DFT results

We ran DFT (PBEsol) on the band of the C-C stretch of CH3 bonded to C (mixed with the N-C stretch of CH2 bonded to C and N; the lower in wavenumber of 2 such; 2 modes per cell) at the reacting site after the step N-H* + Hf(NEtMe)4 → N-Hf(NEtMe)3* + HNEtMe on α-cristobalite SiO2(101) with 4.9 NH2 per nm² (1.6 nm² cell) (remark: not checked against measurements; one of several forms of this termination; the product may have lower forms) and found that its infrared intensity per cell for polarization perpendicular to the surface is 18 km/mol. We ran DFT (PBEsol) on the band of the bend of NH bonded to two Si (2 modes per cell) at the reacting site before the step N-H* + B2H6 → N-B2H5* + H2 on β-Si3N4(0001) covered with NH2 (6.0 nm⁻²) and NH (6.0 nm⁻²) (A_cell = 1.5 nm²) (remark: not checked against measurements; rough, from few k-points) and found that its IIR per cell (in-plane, x + y) is 400 km/mol. We ran r2SCAN+rVV10 on the band of the bend of OH bonded to two Al (mixed with the bend of OH bonded to two Al and Hf; the lower in wavenumber of 2 such; one mode per cell) at the reacting site after the step O-H* + HfBr4 → O-HfBr3* + HBr on hydroxylated α-Al2O3(0001) surface with 15.3 bridging OH groups per nm² (A_cell = 1.4 nm²) (remark: not checked against measurements; the product may have lower forms) and found that its infrared intensity per cell for polarization perpendicular to the surface is 22 km/mol. We ran r2SCAN+rVV10 on the band of the Si-Cl stretch of Cl bonded to Si (one mode per cell) at the reacting site after the step MoO2Cl2 → MoO2Cl* + Cl* on bare Si(100), with buckled dimers (p(2×2)) (1.2 nm² cell) (remark: not checked against measurements; the product may have lower forms) and found that its infrared intensity per cell for polarization perpendicular to the surface is 13 km/mol. We ran DFT (PBEsol) on the band of the C-C stretch of CH bonded to two C and Ru (the 2nd highest in wavenumber of 4 such; one mode per cell) at the reacting site after the step aniline → NHPh* + H* (aniline dissociates at a bond to H) on clean Ru(0001) (A_cell = 1.0 nm²) (remark: not checked against measurements; the product may have lower forms) and found that its infrared intensity per cell for polarization perpendicular to the surface is 0.3 km/mol. When the band of the rock of CH3 bonded to Mo and Si (mixed with the rock of CH3 bonded to Si; the highest in wavenumber of 3 such; one mode per cell) at the reacting site after the step SiMe3(NMe2) → SiMe3* + NMe2* on bare Mo(110) (1.1 nm² cell) is calculated with rev-vdW-DF2 (remark: not checked against measurements; the product may have lower forms), the infrared intensity per cell for polarization perpendicular to the surface is 20 km/mol. When the band of the Mo-O stretch of O bonded to Hf and Mo (one mode per cell) at the reacting site after the step O-MoF5* + H2O → O-MoF4(OH)* + HF (earlier: MoF6 binds at O-H and loses F as HF) on OH-covered monoclinic HfO2(-111) (2.3 terminal OH nm⁻², 2.3 bridging OH nm⁻²) (A_cell = 1.3 nm²) is calculated with rev-vdW-DF2 (remark: not checked against measurements; other bonds also changed, which the equation doesn't show; the product may have lower forms), the infrared intensity per cell for polarization perpendicular to the surface is 0.8 km/mol.